Task: estimate the rev-vdW-DF2 result for an ordered monolayer of the sulfonic acid C8H18O3S (R-SO3H → RSO3* + H*, R = octyl, H* on a surface anion) on bare Cu2O(111) (remark: not checked against measurements; a non-stoichiometric surface may be more stable; a small difference, which magnifies errors; at one density or more, not every molecule is bonded to the surface; at one density or more, protons moved, so the layer isn't quite the equation's product; at one density or more, includes a rearrangement of the surface).
Answer: ΔE per added molecule (3.23 → 4.84 molecules/nm², ΔE < 0 favorable) -1.2 eV